Relaxed structures from a DFT study of SiH3SiH2SiH2 adsorbed on Si-terminated NbSi2(10-12) precovered with 6.5 Br per nm²

They can include metastable forms and reference structures, such as a clean host or a free molecule. Learned potentials proposed many of the starting structures, and made any amorphous part.

A slab (Br10H7Nb27Si63), relaxed in rev-vdW-DF2 with the first 45 atoms held:
107
Lattice="14.3393 0 0 -4.658 10.7008 0 0 0 27.5" pbc="T T F"
Si 10.837 1.617 6
Si 6.56 2.243 6.037
Si -0.275 5.184 6
Si 9.787 5.81 6.037
Si 2.952 8.751 6
Si -1.325 9.377 6.037
Si 13.782 0.504 6.487
Si 2.67 4.071 6.487
Si 5.897 7.638 6.487
Nb 8.364 0.541 6.881
Si 4.105 1.081 6.863
Nb 11.592 4.108 6.881
Si 7.332 4.648 6.863
Nb 0.479 7.674 6.881
Si 10.559 8.215 6.863
Nb 0.284 2.986 7.313
Nb 3.511 6.553 7.313
Nb 6.738 10.12 7.313
Nb 1.702 0.082 7.744
Nb 4.929 3.648 7.744
Nb 8.156 7.215 7.744
Si 9.119 3.031 7.763
Si -1.993 6.598 7.763
Si 1.234 10.165 7.763
Si 12.238 1.901 8.138
Si 1.126 5.468 8.138
Si 4.353 9.035 8.138
Si 6.803 2.023 8.588
Si 2.526 2.649 8.626
Si 10.03 5.59 8.588
Si 5.753 6.216 8.626
Si -1.082 9.157 8.588
Si 8.981 9.783 8.626
Si 9.748 0.911 9.076
Si -1.364 4.478 9.076
Si 1.863 8.045 9.076
Nb 4.331 0.947 9.47
Si 0.071 1.487 9.451
Nb 7.558 4.514 9.47
Si 3.298 5.054 9.451
Nb 10.785 8.081 9.47
Si 6.525 8.621 9.451
Nb 10.589 3.393 9.901
Nb -0.523 6.96 9.901
Nb 2.704 10.526 9.901
Nb 11.998 0.483 10.264
Si 5.056 3.429 10.339
Si 8.316 6.992 10.315
Nb 4.127 7.637 10.294
Si -2.808 10.589 10.342
Nb 0.9 4.08 10.38
Si 8.202 2.297 10.7
Si 11.413 5.867 10.685
Si 0.345 9.408 10.717
Si 1.743 6.67 11.126
Si 4.943 10.191 11.13
Si 12.861 3.052 11.155
Si 5.938 5.972 11.185
Si 9.138 9.535 11.205
Si 2.706 2.462 11.268
Si 8.941 4.873 11.736
Si -2.125 8.432 11.737
Si 5.704 1.331 11.767
Nb 3.543 5 11.966
Nb 6.723 8.524 11.982
Nb 0.223 1.312 12.115
Si 10.42 1.842 12.142
Si -0.755 5.417 12.055
Si 2.572 9.011 12.131
Nb 6.571 3.79 12.414
Nb 9.8 7.311 12.42
Nb 3.321 0.211 12.478
Nb 7.983 0.803 12.828
Nb 11.193 4.362 12.809
Si 12.165 0.243 12.862
Si 4.462 7.548 12.874
Nb 0.171 7.894 12.864
Si 7.417 6.333 13.087
Si -3.747 9.737 13.142
Si 1.3 5.107 13.245
Si 4.216 2.834 13.251
Si 8.867 3.116 13.495
Si -2.225 6.649 13.489
Si 0.96 10.261 13.528
H 0.057 2.412 13.659
Si 5.281 9.996 13.74
Si 12.691 2.468 13.784
Si 2.462 7.091 14.023
Si 1.695 0.979 14.341
H 3.229 0.295 14.352
Br 6.477 5.177 14.895
Br 9.584 8.422 14.939
Br 6.854 0.428 15.315
Br 9.955 4.153 15.292
Br 0.613 4.352 15.323
Br -1.097 7.59 15.301
Br 4.001 2.873 15.589
Br 5.713 9.444 15.918
Br 12.58 1.742 15.967
Br 2.865 7.063 16.241
H -0.228 10.148 16.597
Si 1.479 0.758 16.701
H -4.287 10.508 17.006
H 1.17 2.092 17.285
Si -1.182 10.625 17.636
H 4.139 0.981 18.456
H -1.526 9.466 18.518

A slab (Br10H7Nb27Si63), relaxed in rev-vdW-DF2 with the first 45 atoms held:
107
Lattice="14.3393 0 0 -4.658 10.7008 0 0 0 27.5" pbc="T T F"
Si 10.837 1.617 6
Si 6.56 2.243 6.037
Si -0.275 5.184 6
Si 9.787 5.81 6.037
Si 2.952 8.751 6
Si -1.325 9.377 6.037
Si 13.782 0.504 6.487
Si 2.67 4.071 6.487
Si 5.897 7.638 6.487
Nb 8.364 0.541 6.881
Si 4.105 1.081 6.863
Nb 11.592 4.108 6.881
Si 7.332 4.648 6.863
Nb 0.479 7.674 6.881
Si 10.559 8.215 6.863
Nb 0.284 2.986 7.313
Nb 3.511 6.553 7.313
Nb 6.738 10.12 7.313
Nb 1.702 0.082 7.744
Nb 4.929 3.648 7.744
Nb 8.156 7.215 7.744
Si 9.119 3.031 7.763
Si -1.993 6.598 7.763
Si 1.234 10.165 7.763
Si 12.238 1.901 8.138
Si 1.126 5.468 8.138
Si 4.353 9.035 8.138
Si 6.803 2.023 8.588
Si 2.526 2.649 8.626
Si 10.03 5.59 8.588
Si 5.753 6.216 8.626
Si -1.082 9.157 8.588
Si 8.981 9.783 8.626
Si 9.748 0.911 9.076
Si -1.364 4.478 9.076
Si 1.863 8.045 9.076
Nb 4.331 0.947 9.47
Si 0.071 1.487 9.451
Nb 7.558 4.514 9.47
Si 3.298 5.054 9.451
Nb 10.785 8.081 9.47
Si 6.525 8.621 9.451
Nb 10.589 3.393 9.901
Nb -0.523 6.96 9.901
Nb 2.704 10.526 9.901
Nb 12.011 0.516 10.348
Si 5.086 3.432 10.321
Nb 0.904 4.055 10.306
Si 8.317 7.018 10.345
Nb 4.116 7.625 10.276
Si -2.822 10.566 10.312
Si 8.155 2.298 10.679
Si 11.441 5.835 10.707
Si 0.328 9.427 10.688
Si 12.883 3.078 11.102
Si 1.73 6.625 11.132
Si 5.925 5.988 11.212
Si 9.114 9.547 11.247
Si 4.96 10.202 11.201
Si 2.752 2.448 11.251
Si 5.711 1.32 11.724
Si -2.143 8.419 11.7
Si 8.936 4.868 11.774
Si 10.283 1.833 12.011
Nb 3.519 4.959 11.988
Nb 6.689 8.508 12.04
Nb 0.409 1.422 12.112
Si -0.664 5.447 12.085
Si 2.537 8.961 12.175
Nb 3.342 0.174 12.379
Nb 6.558 3.782 12.408
Nb 9.801 7.269 12.495
Nb 7.931 0.806 12.824
Nb 11.255 4.29 12.838
Nb 0.103 7.929 12.808
Si 1.205 4.062 12.902
Si 4.333 7.339 12.875
Si 12.376 1.357 13.002
Si 7.407 6.325 13.128
Si -3.707 9.664 13.101
Si 4.223 2.748 13.242
Si 8.862 3.079 13.504
Si -2.228 6.639 13.486
Si 0.929 10.263 13.495
Si 2.043 6.451 13.758
Si 4.631 9.529 13.828
Si -0.88 3.396 13.895
H 1.118 1.808 13.972
H 3.208 0.535 14.275
Br 7.281 10.034 14.332
Si 1.641 0.443 14.609
Br 6.509 5.089 14.905
Br 9.426 7.432 15.184
Br 6.667 0.591 15.288
Br 10.109 3.862 15.31
Br -1.099 7.564 15.294
Br 3.827 2.864 15.533
Br 2.224 6.035 15.994
Br 4.566 8.827 16.029
Br -0.644 3.161 16.148
Si 1.525 0.41 16.968
H -0.117 9.997 17.125
H -4.459 10.501 17.291
H 1.584 1.805 17.484
Si -1.354 9.92 17.953
H -1.719 8.496 18.196
H -1.101 10.589 19.265

A slab (Br10H7Nb27Si63), relaxed in rev-vdW-DF2 with the first 45 atoms held:
107
Lattice="14.3393 0 0 -4.658 10.7008 0 0 0 27.5" pbc="T T F"
Si 10.837 1.617 6
Si 6.56 2.243 6.037
Si -0.275 5.184 6
Si 9.787 5.81 6.037
Si 2.952 8.751 6
Si -1.325 9.377 6.037
Si 13.782 0.504 6.487
Si 2.67 4.071 6.487
Si 5.897 7.638 6.487
Nb 8.364 0.541 6.881
Si 4.105 1.081 6.863
Nb 11.592 4.108 6.881
Si 7.332 4.648 6.863
Nb 0.479 7.674 6.881
Si 10.559 8.215 6.863
Nb 0.284 2.986 7.313
Nb 3.511 6.553 7.313
Nb 6.738 10.12 7.313
Nb 1.702 0.082 7.744
Nb 4.929 3.648 7.744
Nb 8.156 7.215 7.744
Si 9.119 3.031 7.763
Si -1.993 6.598 7.763
Si 1.234 10.165 7.763
Si 12.238 1.901 8.138
Si 1.126 5.468 8.138
Si 4.353 9.035 8.138
Si 6.803 2.023 8.588
Si 2.526 2.649 8.626
Si 10.03 5.59 8.588
Si 5.753 6.216 8.626
Si -1.082 9.157 8.588
Si 8.981 9.783 8.626
Si 9.748 0.911 9.076
Si -1.364 4.478 9.076
Si 1.863 8.045 9.076
Nb 4.331 0.947 9.47
Si 0.071 1.487 9.451
Nb 7.558 4.514 9.47
Si 3.298 5.054 9.451
Nb 10.785 8.081 9.47
Si 6.525 8.621 9.451
Nb 10.589 3.393 9.901
Nb -0.523 6.96 9.901
Nb 2.704 10.526 9.901
Nb 12 0.49 10.265
Si 5.066 3.426 10.327
Nb 0.906 4.072 10.345
Si 8.322 7 10.316
Nb 4.126 7.626 10.293
Si -2.788 10.601 10.354
Si 8.193 2.294 10.704
Si 11.395 5.869 10.68
Si 0.336 9.413 10.717
Si 1.755 6.672 11.12
Si 4.95 10.202 11.135
Si 12.852 3.066 11.195
Si 5.957 5.988 11.191
Si 9.15 9.551 11.214
Si 2.701 2.444 11.38
Si 8.936 4.888 11.737
Si 5.684 1.344 11.807
Si -2.16 8.453 11.778
Nb 0.228 1.359 12.03
Nb 3.593 4.989 11.966
Si -0.807 5.397 12.016
Nb 6.728 8.531 11.979
Si 2.588 8.994 12.114
Si 10.416 1.834 12.153
Nb 6.559 3.796 12.413
Nb 9.802 7.344 12.419
Nb 3.346 0.152 12.514
Nb 7.985 0.792 12.833
Nb 11.166 4.372 12.815
Nb 0.164 7.85 12.845
Si 12.193 0.223 12.862
Si 4.454 7.52 12.882
Si 1.302 5.013 13.023
Si 7.446 6.348 13.084
Si -3.721 9.895 13.15
Si 4.238 2.775 13.33
Si 8.843 3.117 13.499
Si -2.224 6.642 13.498
Si 1.007 10.198 13.489
Si 12.526 2.404 13.845
Si 5.26 9.954 13.75
Si 2.404 6.97 13.984
Br 0.708 2.854 14.302
Br 6.509 5.252 14.908
Br 9.653 8.61 14.905
Br 2.848 0.045 15.144
Br 6.826 0.328 15.319
Br 9.909 4.191 15.293
Br -0.968 7.339 15.327
H 3.782 4.654 15.64
Si 3.949 3.171 15.676
Br 5.635 9.277 15.909
Br 12.351 1.638 16.019
Br 2.607 7.015 16.24
H 2.681 2.664 16.278
H 6.974 2.92 16.941
Si 5.546 2.824 17.375
H 5.336 1.493 18.024
H 5.487 5.875 18.22
Si 5.097 4.585 18.868
H 3.638 4.632 19.181
H 5.861 4.436 20.143

A slab (Br10H7Nb27Si63), relaxed in rev-vdW-DF2 with the first 45 atoms held:
107
Lattice="14.3393 0 0 -4.658 10.7008 0 0 0 27.5" pbc="T T F"
Si 10.837 1.617 6
Si 6.56 2.243 6.037
Si -0.275 5.184 6
Si 9.787 5.81 6.037
Si 2.952 8.751 6
Si -1.325 9.377 6.037
Si 13.782 0.504 6.487
Si 2.67 4.071 6.487
Si 5.897 7.638 6.487
Nb 8.364 0.541 6.881
Si 4.105 1.081 6.863
Nb 11.592 4.108 6.881
Si 7.332 4.648 6.863
Nb 0.479 7.674 6.881
Si 10.559 8.215 6.863
Nb 0.284 2.986 7.313
Nb 3.511 6.553 7.313
Nb 6.738 10.12 7.313
Nb 1.702 0.082 7.744
Nb 4.929 3.648 7.744
Nb 8.156 7.215 7.744
Si 9.119 3.031 7.763
Si -1.993 6.598 7.763
Si 1.234 10.165 7.763
Si 12.238 1.901 8.138
Si 1.126 5.468 8.138
Si 4.353 9.035 8.138
Si 6.803 2.023 8.588
Si 2.526 2.649 8.626
Si 10.03 5.59 8.588
Si 5.753 6.216 8.626
Si -1.082 9.157 8.588
Si 8.981 9.783 8.626
Si 9.748 0.911 9.076
Si -1.364 4.478 9.076
Si 1.863 8.045 9.076
Nb 4.331 0.947 9.47
Si 0.071 1.487 9.451
Nb 7.558 4.514 9.47
Si 3.298 5.054 9.451
Nb 10.785 8.081 9.47
Si 6.525 8.621 9.451
Nb 10.589 3.393 9.901
Nb -0.523 6.96 9.901
Nb 2.704 10.526 9.901
Nb 12.007 0.488 10.282
Si 5.079 3.432 10.322
Nb 0.892 4.078 10.341
Si 8.303 7.006 10.322
Nb 4.13 7.626 10.297
Si -2.813 10.58 10.342
Si 8.209 2.29 10.681
Si 11.403 5.862 10.674
Si 0.334 9.408 10.709
Si 1.749 6.681 11.124
Si 4.981 10.166 11.122
Si 2.654 2.409 11.236
Si 12.842 3.056 11.213
Si 5.94 5.977 11.2
Si 9.189 9.598 11.282
Si 5.715 1.302 11.738
Si 8.972 4.865 11.674
Si -2.132 8.454 11.749
Nb 0.256 1.372 12.012
Nb 3.554 4.987 11.97
Si -0.835 5.415 12.029
Si 10.402 1.844 12.141
Si 2.608 8.987 12.124
Nb 6.792 8.516 12.176
Nb 3.371 0.183 12.403
Nb 9.822 7.333 12.384
Nb 6.545 3.748 12.453
Nb 7.979 0.803 12.805
Nb 11.158 4.38 12.826
Si 12.184 0.319 12.862
Si 4.437 7.483 12.905
Nb 0.16 7.87 12.859
Si 1.256 4.93 12.986
Si 4.187 2.746 13.069
Si 7.435 6.1 13.108
Si -3.623 9.883 13.259
Si 8.828 3.13 13.484
Si -2.268 6.684 13.521
Si 1.029 10.203 13.474
Si 5.154 9.962 13.732
Si 12.475 2.433 13.92
Si 2.391 6.847 13.963
H 7.566 8.934 14
H 9.663 7.733 14.269
Br 0.631 2.92 14.353
Si 8.111 7.579 14.633
Br 3.521 1.454 14.915
Br 5.94 4.364 15.033
Br 6.851 0.405 15.303
Br 9.803 4.246 15.28
Br -1.004 7.493 15.316
Br -3.883 9.976 15.58
Br 5.308 9.419 15.968
Br 12.238 1.74 16.108
Br 2.698 6.413 16.17
H 11.113 6.568 16.968
Si 8.06 7.624 16.993
H 6.83 6.875 17.387
H 7.974 9.045 17.431
Si 9.981 6.63 17.932
H 9.665 5.249 18.401
H 10.389 7.464 19.102

A slab (Br10Nb27Si60), relaxed in rev-vdW-DF2 with the first 45 atoms held:
97
Lattice="14.3393 0 0 -4.658 10.7008 0 0 0 27.5" pbc="T T F"
Si 10.837 1.617 6
Si 6.56 2.243 6.037
Si -0.275 5.184 6
Si 9.787 5.81 6.037
Si 2.952 8.751 6
Si -1.325 9.377 6.037
Si 13.782 0.504 6.487
Si 2.67 4.071 6.487
Si 5.897 7.638 6.487
Nb 8.364 0.541 6.881
Si 4.105 1.081 6.863
Nb 11.592 4.108 6.881
Si 7.332 4.648 6.863
Nb 0.479 7.674 6.881
Si 10.559 8.215 6.863
Nb 0.284 2.986 7.313
Nb 3.511 6.553 7.313
Nb 6.738 10.12 7.313
Nb 1.702 0.082 7.744
Nb 4.929 3.648 7.744
Nb 8.156 7.215 7.744
Si 9.119 3.031 7.763
Si -1.993 6.598 7.763
Si 1.234 10.165 7.763
Si 12.238 1.901 8.138
Si 1.126 5.468 8.138
Si 4.353 9.035 8.138
Si 6.803 2.023 8.588
Si 2.526 2.649 8.626
Si 10.03 5.59 8.588
Si 5.753 6.216 8.626
Si -1.082 9.157 8.588
Si 8.981 9.783 8.626
Si 9.748 0.911 9.076
Si -1.364 4.478 9.076
Si 1.863 8.045 9.076
Nb 4.331 0.947 9.47
Si 0.071 1.487 9.451
Nb 7.558 4.514 9.47
Si 3.298 5.054 9.451
Nb 10.785 8.081 9.47
Si 6.525 8.621 9.451
Nb 10.589 3.393 9.901
Nb -0.523 6.96 9.901
Nb 2.704 10.526 9.901
Nb 12.01 0.512 10.339
Si 5.096 3.436 10.324
Nb 0.903 4.062 10.29
Si 8.309 7.016 10.35
Nb 4.123 7.626 10.271
Si -2.808 10.556 10.326
Si 8.162 2.307 10.686
Si 11.449 5.844 10.72
Si 0.322 9.434 10.705
Si 12.869 3.116 11.118
Si 1.731 6.635 11.136
Si 2.733 2.418 11.206
Si 5.943 6 11.239
Si 4.962 10.204 11.199
Si 9.126 9.553 11.268
Si 5.707 1.328 11.742
Si 8.97 4.886 11.773
Si -2.146 8.45 11.753
Nb 0.341 1.426 11.964
Si 10.291 1.843 12.013
Nb 3.509 4.955 11.986
Nb 6.691 8.514 12.035
Si -0.62 5.422 12.106
Si 2.542 8.965 12.158
Nb 3.343 0.218 12.424
Nb 6.576 3.793 12.436
Nb 9.844 7.318 12.44
Nb 7.935 0.815 12.824
Nb 0.121 7.921 12.841
Si 1.221 3.948 12.88
Nb 11.282 4.295 12.869
Si 4.323 7.335 12.868
Si 12.38 1.337 12.975
Si 4.204 2.775 13.13
Si 7.471 6.346 13.143
Si -3.654 9.902 13.097
Si 8.887 3.09 13.511
Si -2.172 6.625 13.49
Si 0.965 10.251 13.498
Si 2.021 6.342 13.749
Si 4.598 9.511 13.825
Si -0.818 3.252 13.944
Br 7.133 10.101 14.358
Br 3.181 1.579 14.902
Br 6.545 5.1 14.937
Br 10.023 8.579 14.966
Br 6.669 0.628 15.3
Br 10.115 3.884 15.345
Br -0.964 7.432 15.351
Br 2.366 5.656 15.913
Br 4.458 8.756 16.011
Br -0.485 2.762 16.14
